GeF⁻ + NH2 channel of dissociative attachment to GeF(NH2) in the gas phase | ωB97M-V//ωB97X-D3(BJ) (remark: not checked against measurements) | reaction threshold energy from thermochemistry at 0 K: 2.96 eV
gas-phase dissociative ionization e⁻ + Si(CH2SiMe3)Cl3 → Si(CH2SiMe3)Cl2⁺ + Cl + 2 e⁻ | ωB97M-V//ωB97X-D3(BJ) (remark: not checked against measurements) | reaction threshold energy from thermochemistry at 0 K: 11.44 eV